{"formula": "intermetallic Ag₂Al", "sg": "Cm", "case": "neutral Ag vacancy (V_Ag) (site 3 of 4), 36-site supercell, μ_Al at the Al-rich limit", "xc": "r2SCAN+D4", "defect formation energy [eV]": 0.78}
{"formula": "AlGa₂N₂As", "sg": "P3m1", "case": "substitutional S impurity at the As site (S_As) (next to 1 Al and 3 Ga), S doping level: 12.5%", "xc": "DFT-PBEsol", "density of states within about 0.4 eV of the Fermi level [states/eV per atom]": 0.138}
{"formula": "Bi4P4TeS3", "sg": "Pm", "xc": "DFT-HSE06", "calculated band gap [eV]": 0.00}
{"formula": "intermetallic Zr₂NbAu(110)", "sg": "P4/mmm", "case": "9.7 Å slab", "xc": "DFT-HSE06", "work function [eV]": 4.08}
{"formula": "strontium indium phosphide SrInP", "sg": "Pnma", "case": "(100) surface, 3.7 Å slab", "xc": "DFT-HSE06", "remark": "doubtful: this k-mesh is coarse for a metal", "electron affinity [eV]": 3.07}
{"formula": "Al₂InP₂As(010)", "sg": "Cm", "case": "6.0 Å slab", "xc": "DFT-HSE06", "mean distance to the nearest neighbour [Å]": 2.386, "distance between the film's outermost nuclei [Å]": 4.491, "shortest distance between two atoms [Å]": 2.312}
{"formula": "CdHgTe2", "sg": "P21/c", "xc": "r2SCAN+D3(BJ)", "calculated band gap [eV]": 0.81}
{"formula": "NaBaAgSnSe4", "sg": "I-4", "xc": "DFT-r2SCAN", "lattice constant a [Å]": 7.461, "lattice constant c [Å]": 8.400}